First-principles data

compound  space group  theory  elastic constant (C11) [GPa]  elastic constant (C12) [GPa]  elastic constant (C13) [GPa]  elastic constant (C33) [GPa]  elastic constant (C44) [GPa]  elastic constant (C66) [GPa]
Zn4Rh5Fe  #123  DFT (r2SCAN)  281  165  159  277  114  118